| crystal | space group | system | method | remark | result |
|---|---|---|---|---|---|
| the reaction WOCl3* → WCl3* + O* on W(110) | - | - | r2SCAN+rVV10//rev-vdW-DF2 | the same calculation in rev-vdW-DF2 missed its lab check; the saddle has no imaginary mode on a rigid slab; further bonds break past the saddle | energy barrier for the surface reaction from the adsorbed initial state 0.57 eV |
| α-quartz silicon(IV) oxide | P3_221 | substitutional Ba impurity at the Si site | DD-RSH-CAM | the host's gap may be too wide | transition level ε(+1/-1) measured from the VBM 4.78 eV; transition level ε(+1/-1) measured down from the CBM 6.14 eV |